Calculated properties

Formula, Symmetry, System, Functional, Remark, Result
MnS, "R-3m, No. 166", "ε_[0001] = +1.6%, uniaxial", MACE-MPA-0 (machine-learned potential), -, E_strained − E_unstrained 0.965 meV atom⁻¹; stress along the uniaxial loading direction (positive for tension) 1.140 GPa
PtCo3SnS2, R-3m, +0.8% uniaxial strain along [0001], PET-OMat-S (machine-learned potential), -, E_strained − E_unstrained 0.437 meV atom⁻¹; stress along the uniaxial loading direction (positive for tension) 1.187 GPa
SnIn2Ag2, "Cm, No. 8", +2% isotropic strain within the (100) plane, PBE, -, "E_strained − E_unstrained 1.910 meV atom⁻¹; average in-plane normal stress (+ tensile, − compressive) 0.650 GPa"
Hf2PbBaO6, "P4/mmm, No. 123", -3% isotropic strain within the (001) plane, SevenNet-l3i5 (machine-learned potential), -, "E_strained − E_unstrained 31.86 meV atom⁻¹; average in-plane normal stress (+ tensile, − compressive) -12.47 GPa"
ordered SnS0.5Se0.5, "R-3m, No. 166", -2% isotropic strain within the (10-10) plane, PET-OMAD-S (machine-learned potential), -, "E_strained − E_unstrained 3.866 meV atom⁻¹; average in-plane normal stress (+ tensile, − compressive) -1.230 GPa"
NiO, R-3m, +2% uniaxial strain along [11-20], PET-OMat-S (machine-learned potential), -, E_strained − E_unstrained 2.511 meV atom⁻¹; stress along the uniaxial loading direction (positive for tension) 4.415 GPa
ordered Mg0.5Zn0.5O, "P3m1, No. 156", "ε_[0001] = -1.6%, uniaxial", PBE, -, E_strained − E_unstrained 1.192 meV atom⁻¹; stress along the uniaxial loading direction (positive for tension) -1.756 GPa
ordered Mg0.375Cd0.125Zn0.5O, "Pm, No. 6", under +1.5% shear between [001] and [010], SevenNet-0+D3(BJ) (machine-learned potential), -, E_strained − E_unstrained 0.323 meV atom⁻¹; τ_shear 0.551 GPa
InGaO3, R32, -1.5% biaxial strain in the (0001) plane, PBE, -, "E_strained − E_unstrained 6.145 meV atom⁻¹; average in-plane normal stress (+ tensile, − compressive) -5.457 GPa"
SnGe, Cm, "+1% biaxial strain in the (001) plane, other dimensions held", GFN1-xTB (tight binding), -, "E_strained − E_unstrained 3.180 meV atom⁻¹; average in-plane normal stress (+ tensile, − compressive) 2.363 GPa"
Fe2MgO4, "I41/amd, No. 141", "ε_[100] = -0.8%, uniaxial", PET-OMat-S (machine-learned potential), doubtful, E_strained − E_unstrained 0.432 meV atom⁻¹; stress along the uniaxial loading direction (positive for tension) -1.480 GPa
purple gold (Al2Au), -, "ε_[001] = +1.6%, uniaxial", PET-OMat-S (machine-learned potential), -, E_strained − E_unstrained -0.207 meV atom⁻¹; stress along the uniaxial loading direction (positive for tension) -0.214 GPa
NbTiN2, "P4/mmm, No. 123", "ε_[001] = -1.6%, uniaxial", PBEsol, -, E_strained − E_unstrained 5.318 meV atom⁻¹; stress along the uniaxial loading direction (positive for tension) -11.31 GPa
Fe2GeS4, "Fd-3m, No. 227", +0.8% isotropic strain within the (001) plane, PET-OMat-S (machine-learned potential), -, "E_strained − E_unstrained 1.247 meV atom⁻¹; average in-plane normal stress (+ tensile, − compressive) 1.538 GPa"
SiO2, "C2, No. 5", -1% isotropic strain within the (001) plane, non-SCC DFTB (tight binding), -, "E_strained − E_unstrained 1.180 meV atom⁻¹; average in-plane normal stress (+ tensile, − compressive) -1.178 GPa"
In2Ni3Pd, "P-6m2, No. 187", "biaxially strained by -1.5% in the (0001) plane, cell otherwise fixed", PET-OMat-S (machine-learned potential), -, "E_strained − E_unstrained 7.202 meV atom⁻¹; average in-plane normal stress (+ tensile, − compressive) -4.831 GPa"